Computed values

We ran HISS on In3GaAs2P2 (Pmm2) and found that its energy relative to the composition-weighted average of In₃GaP₄ and In₃GaAs₄ in their Pmm2 forms is 5.532 meV/atom.